r2SCAN with spin-orbit coupling in second variation run on FeCu (space group P4/mmm) finished: orbital magnetic moment of the most magnetic atom (r2SCAN) = 0.047 μ_B
r2SCAN with spin-orbit coupling in second variation run on ReFe (space group P4/nmm) finished: orbital magnetic moment of the most magnetic atom (r2SCAN) = 0.090 μ_B
r2SCAN with spin-orbit coupling in second variation run on FeNi2 (space group Immm) finished: orbital magnetic moment of the most magnetic atom (r2SCAN) = 0.050 μ_B
r2SCAN with spin-orbit coupling in second variation run on FeIr (space group P-6m2) finished: orbital magnetic moment of the most magnetic atom (r2SCAN) = 0.113 μ_B